Computed values

GGA-PBEsol run on ordered In0.5Ga0.5S (No. 23) finished: formation enthalpy = -0.5 eV per atom
GGA-PBE run on CN2SeSr6 (No. 123) finished: formation enthalpy = -0.3 eV per atom
GGA-PBEsol run on Hf4Sn2SiGeO16 (P-4m2) finished: formation enthalpy = -2.7 eV per atom
GGA-PBEsol run on Cs2SnBr4Cl2 (I4/mmm) finished: formation enthalpy = -1.5 eV per atom
GGA-PBE run on ordered Sn0.6Ge0.2Si0.2 (No. 160) finished: formation enthalpy = 0.1 eV per atom
GGA-PBE run on ordered In0.125Ga0.625Al0.25As (No. 8) finished: formation enthalpy = -0.3 eV per atom
LDA run on ordered MnS0.5Se0.5 (No. 99) (remark: doubtful: it includes the strain energy of another functional's geometry) finished: formation enthalpy = -0.4 eV per atom
vdW-DF-cx run on CrFe3O6 (No. 146) (remark: doubtful: it includes the strain energy of another functional's geometry) finished: formation enthalpy = -1.6 eV per atom